Compound & Symmetry & System & Functional & Result \\
\hline
LiBi & P4/mmm & (110) surface, 21.3 Å film & r²SCAN+SOC & electron work function 3.7 eV \\
hafnium telluride (HfTe$_2$) & P6$_3$mc, hexagonal & Sc at the Hf position (Sc$_{\mathrm{Hf}}$), 1 out of 8 & mBEEF & DOS within ~0.4 eV of E$_F$ 0.203 states/eV per atom \\